DFT results

At the rev-vdW-DF2 level, one Na adatom on a θ-TaN(0001) slab whose next N layer is wholly NH (remark: the same calculation in r2SCAN+rVV10 missed its lab check on metal adatoms; an idealized termination) shows an adatom adsorption energy E$_{ads}$ (gas-phase atom as zero, negative if bound) of -1.321 eV.
At the RPBE level, an isolated Cu adatom on Al(111) with 25% Mg in the top layer (remark: the same calculation in r2SCAN+rVV10 missed its lab check on metal adatoms; the added element's arrangement is assumed) shows an adatom adsorption energy E$_{ads}$ (gas-phase atom as zero, negative if bound) of -2.534 eV.